DFT results

At the r2SCAN+rVV10 level, a surface Al atom (bonded to 8 Ni and 5 Al, and to N of the adsorbate; 2.0 Å below the adsorbate-free surface's top heavy atom) beside reacted NF3 (split into N (on Al and Ni) and 3 × F (on Al)) on bare (110) face of NiAl (adsorbed at a surface density of 1.08 × 10¹⁴ per cm²) (remark: other products may be lower) shows a d_min(Al–Ni) of 2.47 Å, a maximum Al–Ni bond length of 2.58 Å, a minimum bond distance r_min(Al–Al) of 2.92 Å, a max. Al-Al bond distance of 3.00 Å and a length of the Al-N bond to the adsorbed species of 2.05 Å.